DFT results

Task: estimate the HSE06 result for As1 K1 N2 [Fd-3m, #227].
Answer: calculated E_gap 2.0 eV

Task: estimate the CAM-B3LYP result for ordered Ga2.5Al0.5BN4 [P3m1, #156] (at 6 GPa).
Answer: calculated E_gap 7.4 eV